With r2SCAN, we obtain for SrIr3Ge7 [R-3c] a states at Fermi level with spin-orbit coupling of 0.29 per eV per atom.

With r2SCAN, we obtain for U6CN5 [C2/m] a states at Fermi level with spin-orbit coupling of 0.85 per eV per atom.

With r2SCAN, we obtain for BaLaPt2As2 [P-3m1] a states at Fermi level with spin-orbit coupling of 0.24 per eV per atom.

Calculations on TbPtGe2 [Immm] with r2SCAN yield a states at Fermi level with spin-orbit coupling of 0.27 per eV per atom.

Calculations on Ba2AgSn7 [P-4m2] with r2SCAN yield a states at Fermi level with spin-orbit coupling of 0.35 per eV per atom.

Calculations on HfTi4In5 [P4/mmm] with r2SCAN yield a states at Fermi level with spin-orbit coupling of 0.50 per eV per atom.

Calculations on TiPt2Zn [I4/mmm] with r2SCAN yield a states at Fermi level with spin-orbit coupling of 0.14 per eV per atom and a cohesive energy with spin-orbit coupling of 4.99 eV/atom.

Calculations on Sc3PaS6 [P21/m] with r2SCAN yield a states at Fermi level with spin-orbit coupling of 0.43 per eV per atom.